Calculated properties

| crystal | space group | system | functional | mean specific surface energy [J m⁻²] | average isotropic surface stress (positive = tensile) [N/m] |
|---|---|---|---|---|---|
| In₅La₃ | Cmcm | (001) surface plane, terminated by LaIn₃ over In and, on the other side, terminated by In over 2 La | r2SCAN meta-GGA | 0.95 | 1.2 |
| Ag₂ScSn₂Y | P3m1 | (0001) surface plane, terminated by Y over Sn and, on the other side, terminated by Ag over Sn and Sc | r2SCAN meta-GGA | 1.36 | 0.4 |